TASK run on orthorhombic Al4PAs2Sb in Amm2 finished: computed widest DOS gap near the Fermi level EF = 1.625 eV, computed E_gap (HOMO-LUMO) = 1.625 eV
PBEsol run on NaLiMn3Te4 in Cm finished: highest spin magnetic moment among all atomic sites = 4.139 μB, enthalpy of mixing ΔH_mix from the Cm end members Na2Mn3Te4 and Li2Mn3Te4 = 2.479 meV atom⁻¹
HSE06 run on tetragonal ScY2Ge2 in P4/mbm, (100)-oriented surface, 7.3 Å thick film finished: computed band gap = 0.00 eV
r2SCAN run on VMoC in Pca21, P substituting for C, 1 in 8 finished: substitutional energy = 1.46 eV
MACE-MPA-0 (machine-learned potential) run on V12Ga2NiPd in Fm-3 finished: ΔHf = -0.17 eV atom⁻¹
r2SCAN run on triclinic Fe2Rb4S5 in P-1, V(Rb)^0 (next to 6 S), 44-atom cell, μi = μi(pure element) (remark: not the ground state; doubtful: the cell isn't fully relaxed) finished: formation energy = 2.91 eV
r2SCAN run on Co2Ag3Cu in P3m1, (11-20) surface, 6.7 Å film finished: E_surf = 1.14 J/m^2
r2SCAN run on trigonal AlWNb2C2 in P3m1, V(Nb)^0 (site 4 of 4), 48-atom cell, μi = μi(pure element) finished: formation energy = 4.12 eV
r2SCAN run on tetragonal Ga5MoHf2 in I4/mmm, N(i)^0, supercell size: 32 atoms finished: max. displacement of host atoms = 0.154 angstrom
r2SCAN run on triclinic Ag3CuSi2Se6 in P1 finished: mean Ag–neighbor distance (4 nearest neighbors) = 2.654 angstrom
rVV10 run on Li2MgIn in Fm-3m, (110) surface, 14.1 Å film finished: N(E) within ~0.2 eV of EF = 0.406 states/eV per atom
HSE06 run on hexagonal Rh3CaGe2 in P6/mmm finished: C44 = 87.10 GPa, Poisson's ratio (Voigt–Reuss–Hill average) = 0.269, isotropic aggregate VP = 5.717 km s⁻¹, polycrystalline transverse sound velocity = 3.212 km s⁻¹, elastic Debye temperature θD = 414.0 K